DFT results

Calculations on a free-standing (112) film of 8 cation layers cut from tetragonal (P42/nmc) Hf0.5Zr0.5O2 (indexed on a 3.6 × 3.6 × 5.2 Å cell, Hf and Zr in alternate planes, with 1 HCl taken up on each face per 37 Å² cell) with r2SCAN+rVV10 (remark: not checked against measurements; it may have no barrier to the lower form; sensitive to the arrangement of H; only metastable) yield an effective coordination number in cation layer 7, counted from the surface with the higher vacuum level of 6.1 and an effective coordination number in cation layer 8, counted from the surface with the higher vacuum level of 5.6.